Sn₃SiO₈ (No. 71); DFT-PBEsol; bulk modulus B_0 205 GPa
Ga₄NAs₃ (No. 215); DFT-PBEsol; bulk modulus B_0 84 GPa
ScInN₂ (No. 160), biaxially strained by +0.8% in the (0001) plane; DFT-PBEsol; bulk modulus B_0 135 GPa
ScAlN₂ (No. 160), uniaxial [11̄00] strain of -0.8%; DFT-PBEsol; bulk modulus B_0 168 GPa
Ca₂BeN₂ (No. 139); DFT-PBEsol; bulk modulus B_0 93 GPa
BaMg2Sb2 (C2/m); DFT-PBEsol; bulk modulus B_0 40 GPa
B2 NiAl (No. 221); DFT-PBEsol; bulk modulus B_0 174 GPa [expt.: bulk modulus 166 GPa]
BaAlGeH (No. 156), at 8 GPa; DFT-PBEsol; bulk modulus B_0 81 GPa